DFT results

1. trigonal ordered In0.25Ga0.75S (P3m1), keeping the InGa3Se4 lattice: PBE+D3(BJ) directionally averaged hole effective mass (harmonic mean) 0.572 m0
2. orthorhombic GeSi2O6 (C222), +1.5% strain along the [010] axis, no transverse cell relaxation: PBEsol (remark: doubtful) directionally averaged hole effective mass (harmonic mean) 3.089 m0